Simulation summary

At the r2SCAN level, LaMoO$_{5}$ (#2) shows a shear modulus μ of 42 GPa and a Young's modulus E of 113 GPa.